PBEsol gives ordered PbSn₂S₂Te₀.₅Se₀.₅ (space group #8) (1/1 SL) an average volume per atom of 28 Å^3/atom.